Computed values

crystal & symmetry & system & functional & remark & result \\
\hline
tetragonal RuPt$_{5}$Pd$_{4}$ & No. 123 & - & vdW-DF & doubtful: it includes the strain energy of another functional's geometry & formation energy 0.0 eV/atom \\
SmTaO4 & P2/c & Ti substituting for Ta, 1 in 4 & PBEsol & - & lattice constant a 5.137 Å; lattice constant b 5.476 Å; lattice constant c 5.334 Å; mean distance from the doped site to its 6 nearest neighbours 2.006 Å; change in volume per atom -2.036 % \\
Sc4ZrRh5 & P4/mmm & - & PBEsol & - & formation energy -1.0 eV/atom \\
tetragonal Sr$_{2}$GaNbO$_{6}$ & No. 87 & - & N12 & doubtful & hole mass (harmonic mean over directions) 1.517 m_e \\
tetragonal AgCuGa$_{4}$ (101) surface & No. 123 & 6.8 Å film & MACE-MPA-0 (machine-learned potential) & doubtful: the cells may differ in a second way, such as a distortion that only some of them made, so their differences needn't come from the stated change & surface energy 0.6 J/m2 \\
HfW2MoSi7As & Amm2 & close pair & r2SCAN+rVV10 & doubtful: the reference from which the result counts may be unsound & interaction energy of the pair (negative for attraction) 0.009 eV \\
Zr2AgS4 & I41/amd & neutral Zr vacancy, 28-atom cell & r2SCAN & - & mean outward shift of the defect site's first shell of neighbours 0.085 Å; largest shift of a host atom 0.188 Å \\
tetragonal Na$_{15}$PbLi$_{16}$S$_{16}$ & No. 107 & - & PBEsol0 & - & theoretical widest gap near the Fermi level 2.178 eV; theoretical gap between filled and empty levels 1.765 eV; largest spin moment on one atom 0.313 μB \\
orthorhombic ScGe & No. 62 & - & PBEsol & - & density of states within about 0.4 eV of the Fermi level 0.496 states/eV per atom \\
triclinic BaNi$_{3}$Ga$_{2}$ & No. 2 & - & r2SCAN & - & density of states within about 0.4 eV of the Fermi level 0.652 states/eV per atom \\
orthorhombic AgCuNiSn & No. 40 & - & SG4 & - & density of states within about 0.2 eV of the Fermi level 0.404 states/eV per atom \\
tetragonal Fe$_{4}$Pt$_{2}$Pd & No. 107 & - & EAM (force field) & doubtful: it relaxed to a cell whose proportions differ from the given one's by over 8% & volume 13 Å³/atom \\
tetragonal Sc$_{3}$Ru$_{2}$Al (110) surface & No. 123 & 9.1 Å film & r2SCAN+SOC & doubtful & density of states within about 0.2 eV of the Fermi level 0.701 states/eV per atom \\
tetragonal Zr$_{4}$RhCo & No. 97 & neutral H at an interstitial site, 24-atom cell & r2SCAN+SOC & - & density of states within about 0.4 eV of the Fermi level 1.055 states/eV per atom \\
cubic ScFeZn$_{4}$ & No. 216 & - & HSE06 & doubtful: the run may have ended in a false, metastable or unconverged electronic or spin state & density of states within about 0.4 eV of the Fermi level 0.265 states/eV per atom; spin polarisation near the Fermi level -48.45 % \\
monoclinic FeBi$_{2}$HfO$_{6}$ (010) surface & No. 14 & 12.0 Å film & r2SCAN & - & magnetic moment 0.4 μB/atom \\